First-principles data

Si2H6 adsorbed on single-layer WSe2 without a substrate, molecular adsorbate, areal density 0.66 nm⁻² by HSE06-D3//r²SCAN+rVV10 (remark: not checked against measurements) → electronic adsorption energy ΔE_ads, exothermic negative -0.55 eV
a Si dangling bond (backed by three O) near the interface of SiO2 on Si(001) (model 2), 2.6 Å into the amorphous SiO2 from interface 1, total charge 0, reaction: Si-H + H2S → Si-SH + H2 by RPBE + transition-state theory with a kT/h prefactor (remark: one path at one site in one model; not checked against measurements) → log10 of the ZPE-corrected forward rate constant in s⁻¹ at 125 °C -18.8, log10 of the ZPE-corrected forward rate constant in s⁻¹ at 400 °C -5.6, log10(k_reverse [s⁻¹]) at 125 °C, incl. ZPE -14.7, log10(k_reverse [s⁻¹]) at 400 °C, incl. ZPE -3.2